Calculated properties

gaseous IrF(CO)3 (name: tricarbonylfluoroiridium) was studied in ωB97M-V//ωB97X-D3(BJ) (remark: not checked against measurements), where its IE_v equals 9.14 eV, its AIE equals 8.90 eV, its vertical EA equals 1.14 eV, its AEA equals 1.35 eV and its vertical electron detachment energy of the anion equals 1.51 eV.
Substitutional Zn paired with a single vacancy (Zn_{Si}–Va_{Si}) in Si (charge -1, spin 1/2, about Cs symmetry, nucleus: Si with 4 Si at 2.35 to 2.36 Å, 8.74 Å from the atom with the most spin, mean of 2 alike) was studied in PBEsol on HSE06 geometries (remark: the isotropic part lacks core polarization), where its isotropic hyperfine constant a(²⁹Si) equals -5.86 MHz and its A_dip(²⁹Si) (A∥ = A_iso + 2A_dip) equals -2.30 MHz.